Calculated properties

DFT-PBEsol predicts that MoSeO4 (P2/m) has an average volume per atom of 11.5 A^3/atom.
GFN1-xTB (tight binding) predicts that trigonal ordered Sn₀.₂₅Si₀.₇₅ (P3m1, No. 156) (+2.4% uniaxial strain along [1-100]) has an average volume per atom of 24.4 A^3/atom.
optB88-vdW predicts that trigonal InAlAsSb (P3m1, No. 156) has a ΔEf of -0.26 eV/atom.
DFT-r2SCAN predicts that high quartz (SiO₂) (+1% uniaxial strain along [0001], other dimensions held) has an average nearest-neighbor distance of 1.613 Å, a minimum first-shell coordination distance d_min of O of 1.613 Å and a first-shell O bond distance (max.) of 1.613 Å.
HSE06@PBE predicts that orthorhombic W₂TeO₉ (Cmmm, No. 65) (-3.6% uniaxial strain along [100]) has a calculated Eg (direct) of 3.102 eV.
DFT-PBEsol predicts that orthorhombic PbSi₃C₄ (Amm2, No. 38) (Amm2 order) has an average volume per atom of 12.1 A^3/atom.
MACE-MPA-0 (machine-learned potential) gives Mo6LaSe8 (R-3) a ΔEf of -0.76 eV/atom.
MACE-MPA-0+D3(BJ) (machine-learned potential) predicts that hexagonal scandium nitride (ScN) (P6₃/mmc, No. 194) has a G_Hill of 80.50 GPa, a polycrystalline Young's modulus (Hill) of 209.7 GPa and an isotropic Poisson ratio (VRH) of 0.303.